compound  space group  method  cell volume per atom [A^3/atom]
Li7N2F  R-3m  DFT (r2SCAN)  10
tetragonal RbGaSb2  #138  r2SCAN+rVV10  35
tetragonal PrAu5Zn  #119  DFT (r2SCAN)  19
monoclinic UWO6  #15  DFT (r2SCAN)  16